First-principles data

DFT (PBEsol) predicts that a (10-10) film of ZrS (ca. 12 Å thick) has a calculated energy band gap of 0.00 eV.
DFT (PBE) gives a (0 0 1) slab of ordered Hf0.5Ti0.5O2 (P21/c) (5.2 Å thin film) an electron affinity χ of 3.77 eV.
DFT (r2SCAN) gives the (110) surface of 3C-SiC (F-43m) (14.0 Å film, hydrogen-capped) an ionization potential of 5.26 eV.
DFT (PBE) predicts that Ti_Y (site 4 of 4) in Y2ScAlN4 (R3m) (8.33% Ti doping) has a length of lattice vector a of 3.255 Å, a length of lattice vector c of 63.35 Å, an average distance from the impurity site to the 6 nearest atoms of 2.210 Å and a lattice volume change on a per-atom basis of -1.990 %.
DFT (r2SCAN) gives As_Si in ThCo2Si2 (I4/mmm) (1-in-10 replacement) a density of states within about 0.4 eV of the Fermi energy of 0.569 states/eV per atom, a net spin magnetisation per cell of 6.883 μ_B and a largest atomic spin magnetic moment of 0.852 μ_B.
r2SCAN+SOC gives a (11-20) slab of PdPtSbI (P3m1) (8.5 Å thin film) a density of states within about 0.2 eV of the Fermi energy of 0.396 states/eV per atom.
optB88-vdW predicts that Rb2ZnNiCl6 (P-3m1) has a magnetic moment of 0.20 μ_B/atom.
DFT (PBEsol) predicts that a (1 0 0) slab of La2Ni2In (P4/mbm) (11.3 Å thin film) has a γ_surf of 1.21 J/m2.
DFT (PBEsol) gives In_Si in SrAl2Si2 (P-3m1) (1-in-12 replacement) a length of lattice vector a of 4.196 Å, a length of lattice vector c of 7.403 Å, an average distance from the impurity site to the 4 nearest atoms of 2.706 Å and a lattice volume change on a per-atom basis of 1.888 %.
DFT (PBE) predicts that a (0 1 0) slab of AsSbSTe2 (C2/m) (4.0 Å thin film) has an electron affinity χ of 3.80 eV.
DFT (PBEsol) predicts that ordered Sr0.5Ca0.5 (Pm-3m) has a volume of 45.4 Å^3/atom.
PBE+D3 gives Ge_Sb (site 2 of 2) in Ga3As2Sb (P3m1) (1-in-6 replacement) (remark: doubtful: it includes the strain energy of another functional's geometry) an energy of substitution of 0.30 eV.
DFT (PBEsol) gives a sheet of Sb4S3SeTe2 (remark: doubtful) an electron affinity χ of 4.59 eV.
DFT (r2SCAN) gives the (0001) surface of 4H-Ge (P63/mmc) (6.7 Å film, hydrogen-capped) an ionization potential of 4.73 eV.
DFT (PBE) gives a (0 1 0) slab of TiSi (Cmmm) (4.2 Å thin film) a mean nearest-neighbour distance of 2.624 Å, a film thickness (nucleus to nucleus) of 2.099 Å and a closest atom–atom distance of 2.612 Å.
MACE-MPA-0 (machine-learned potential) gives a (1 0 0) slab of ordered CoGe0.5Si0.5 (P21) (4.5 Å thin film) a γ_surf of 1.39 J/m2.